First-principles data

Formula	Space group	System	Functional	Remark	Result
beta-Si3N4	-	pair made of carbon replacing silicon and titanium replacing silicon (CSi–TiSi), charge -3, spin 1/2, about C1 symmetry, nucleus: Ti with 4 N at 1.91 to 2.07 Å, part of the defect and with the most spin	HSE06 hybrid DFT	transition-metal guests' couplings missed their lab check; much of the isotropic part may be the PAW potential's error; the orbital term is left out, and may be large	isotropic ⁴⁷Ti hyperfine coupling a 46.6 MHz
rutile TiO2	-	manganese replacing titanium (MnTi), charge 0, spin 3/2, about D2h symmetry, nucleus: Ti with 6 O at 1.93 to 1.99 Å, 2.93 Å from the atom with the most spin, mean of 2 alike	DD-PBE0 on HSE06 geometries	hardly checked against measurements for such a metal	isotropic ⁴⁷Ti hyperfine coupling a -2.23 MHz; axial ⁴⁷Ti hyperfine coupling b (A∥ = a + 2b) -0.28 MHz
4H-SiC	P63mc	C on Si's site next to Ti on Si's site, 4H polytype, charge -1, spin 1/2, on the quasi-cubic site of Si and the quasi-cubic site of Si, about C1 symmetry, nucleus: Ti with 4 C at 2.05 to 2.10 Å, part of the defect and with the most spin	DD-PBE0 on HSE06 geometries	transition-metal guests' couplings missed their lab check; much of the isotropic part may be the PAW potential's error; the orbital term is left out, and may be large	isotropic ⁴⁷Ti hyperfine coupling a 21.2 MHz
tetragonal SrTiO3	-	ruthenium replacing titanium (RuTi), charge +1, spin 3/2, about C1 symmetry, nucleus: Ti with 6 O at 1.87 to 2.04 Å, 3.93 Å from the atom with the most spin, mean of 3 alike	DD-PBE0 on HSE06 geometries	hardly checked against measurements for such a metal; some of the distortion may be the host's own	isotropic ⁴⁷Ti hyperfine coupling a 0.52 MHz; axial ⁴⁷Ti hyperfine coupling b (A∥ = a + 2b) -0.03 MHz
orthorhombic HfO2	Pca21, No. 29	pair made of titanium replacing hafnium and zirconium replacing hafnium (TiHf–ZrHf), charge +1, spin 1/2, about C1 symmetry, nucleus: Ti with 7 O at 1.88 to 2.27 Å, part of the defect, 2.15 Å from the atom with the most spin	r2SCAN on HSE06 geometries	transition-metal guests' couplings missed their lab check; a lower, rearranged state exists; much of the isotropic part may be the PAW potential's error; the electron may be partly the host's own; the orbital term is left out, and may be large; in a test radical the isotropic part was over 25% off the all-electron value	isotropic ⁴⁷Ti hyperfine coupling a 5.22 MHz
monoclinic ZrO2	P21/c, No. 14	pair made of titanium replacing zirconium and an oxygen-site vacancy (TiZr–VO), charge -1, spin 1/2, on the O site with 3 Zr at a mean 2.09 Å, about C1 symmetry, nucleus: Ti with 6 O at 2.04 to 2.40 Å, part of the defect and with the most spin	r2SCAN on HSE06 geometries	transition-metal guests' couplings missed their lab check; much of the isotropic part may be the PAW potential's error; the orbital term is left out, and may be large; in a test radical the isotropic part was over 25% off the all-electron value	isotropic ⁴⁷Ti hyperfine coupling a -8.90 MHz
MgO	-	pair made of titanium replacing magnesium and a magnesium-site vacancy (TiMg–VMg), charge +2, spin 1, about C2v symmetry, nucleus: Ti with 6 O at 1.88 to 2.10 Å, part of the defect, 4.58 Å from the atom with the most spin	HSE06 hybrid DFT	transition-metal guests' couplings missed their lab check; HSE06, which gave the structure, may spread the hole too far	isotropic ⁴⁷Ti hyperfine coupling a -0.05 MHz; axial ⁴⁷Ti hyperfine coupling b (A∥ = a + 2b) -0.03 MHz
hafnon (HfSiO4)	-	pair made of titanium replacing hafnium and hydrogen in an interstitial position (Ti_Hf–H_i), charge 0, spin 1/2, about C1 symmetry, nucleus: Ti with 8 O at 2.03 to 2.33 Å, part of the defect and with the most spin	r2SCAN on HSE06 geometries	transition-metal guests' couplings missed their lab check; much of the isotropic part may be the PAW potential's error; the orbital term is left out, and may be large; in a test radical the isotropic part was over 25% off the all-electron value	isotropic ⁴⁷Ti hyperfine coupling a 27.1 MHz